DFT results

compound  space group  functional  volume per atom [Å³ per atom]
sodium silver gold oxide Na₆AgAuO₂  Fm3̄m, No. 225  GGA-PBE  20.0